- O₂/(2×2)-O/Ir(111) with a quarter monolayer of fcc-site O, molecular adsorption, coverage 0.98 nm⁻²: rev-vdW-DF2 shortest adsorbate–surface O–Ir distance 1.99 Å